Q: What does rVV10 give for HfTiS4 (space group C2/m)?
A: The computed band gap is 0.27 eV.

Task: estimate the MACE-MPA-0 (machine-learned potential) result for a neutral Se vacancy (V_{Se}) (next to 1 Cd and 3 Hg) in MgCdHg6Se8 (space group Amm2) (pure-element reservoirs, 32-atom supercell).
Answer: defect formation energy 1.28 eV

Q: What does PBEsol give for HfTi2SiC4 (space group P3m1)?
A: The elastic Debye temperature is 450.9 K.

Q: What does HSE12s give for the MgNiSi(010) surface (space group Pnma) (4.0 Å thin film)?
A: The work function is 3.72 eV.

Task: estimate the PBEsol+D3(BJ) result for the In2PAs(110) surface (space group P4/mmm) (11.1 Å thin film) (remark: doubtful).
Answer: density of states within about 0.2 eV of the Fermi level 0.615 states/eV per atom

Task: estimate the HSE06 result for SnSi5Ge6 (space group P2).
Answer: computed widest gap near the Fermi level 0.998 eV and computed gap between filled and empty levels 0.998 eV

Q: What does r2SCAN+rVV10 give for Zn replacing In (Zn_{In}) in chalcopyrite AgInS2 (on 1 of 8 sublattice sites)?
A: The substitution energy is 0.74 eV.

Q: What does HSE06 give for a (010) thin film of BeZnTe2 (~8 Å slab cut parallel to the {11-20} planes of the hexagonal parent structure)?
A: The ionization potential is 5.93 eV.

Task: estimate the r2SCAN result for a neutral Si vacancy (V_{Si}) in In2GeSiO7 (space group Cm) (pure-element reservoirs, 44-atom supercell).
Answer: defect formation energy 13.71 eV

Task: estimate the vdW-DF-C09 result for Hg6AsP3Cl4 (space group P1).
Answer: mean electron mass 0.37 electron masses

Q: What does HSE06 give for the Mg5Rh4Ga2(001) surface (space group P-1) (14.9 Å thin film) (remark: doubtful: it includes the strain energy of another functional's geometry)?
A: The surface energy is 1.71 J/m².

Q: What does PBEsol give for Sb replacing Te (Sb_{Te}) (4-fold site) in K2Te5 (space group C2/m) (on 1 of 20 sublattice sites) (remark: doubtful)?
A: The net spin moment of the cell is 0.467 μB and the largest spin moment on one atom is 0.040 μB.

Task: estimate the MS-B86bl result for Cd replacing Mg (Cd_{Mg}) in MgTiGa2 (space group P4/mmm) (on 1 of 8 sublattice sites) (remark: doubtful: it includes the strain energy of another functional's geometry).
Answer: substitution energy 0.30 eV

Task: estimate the PBEsol result for Ga3As2N (space group Cmc2_1).
Answer: energy of formation -0.30 eV per atom

Task: estimate the LDA result for the L21 Rh2NiSn(110) surface (8.6 Å thin film).
Answer: density of states within about 0.2 eV of the Fermi level 1.420 states/eV per atom, spin polarisation near the Fermi level -41.39 % and largest spin moment on one atom 0.585 μB

Q: What does HSE06 give for Mg14YSc (space group P4/mmm)?
A: The density of states within about 0.4 eV of the Fermi level is 0.427 states/eV per atom.

Q: What does PBEsol+SOC give for the PdCo2NiGe2(11-20) surface (space group P3m1) (4.0 Å thin film)?
A: The net moment is 0.52 μB per atom.

Task: estimate the r2SCAN result for the RbVBr3(10-10) surface (space group P6_3/mmc) (19.0 Å thin film).
Answer: mean distance to the nearest neighbour 2.839 Å, distance between the film's outermost nuclei 17.14 Å and shortest distance between two atoms 2.631 Å

Task: estimate the r2SCAN result for Si3Ge2Sn (space group I-4m2).
Answer: volume 23.1 Å³ per atom

Q: What does r2SCAN give for the (100) surface of HfPd2Au6 (space group C2/m) (11.7 Å film)?
A: The density of states within about 0.2 eV of the Fermi level is 0.427 states/eV per atom.

Q: What does PBEsol give for a neutral Ba vacancy (V_{Ba}) in BaAuGa (space group P2_13) (simulation box of 24 atoms)?
A: The density of states within about 0.4 eV of the Fermi level is 0.506 states/eV per atom.

Q: What does r2SCAN+SOC give for the Hf3SiC(110) surface (space group Cmcm) (13.0 Å thin film)?
A: The density of states within about 0.2 eV of the Fermi level is 0.520 states/eV per atom.

Task: estimate the r2SCAN result for a neutral Ag vacancy (site 3 of 3) in PtAg5 (space group P4/mmm) (24-atom cell).
Answer: mean outward shift of the defect site's first shell of neighbours -0.039 Å and largest shift of a host atom 0.075 Å

Task: estimate the r2SCAN result for Si substituting for Ga (site 1 of 4) in In4Ga4PSb7 (space group Pm) (1 in 8) (remark: doubtful).
Answer: substitution energy 1.44 eV